Computed values

tetragonal Cd1 N2 Si1 [I-42d, No. 122] (under 5 GPa pressure) was studied in DFT-r2SCAN, where its calculated band gap equals 2.33 eV.
Within DFT-PBEsol, rhombohedral Ba2 Co1 Ga1 [R3m, No. 160] is found to have a calculated band gap of 0.00 eV.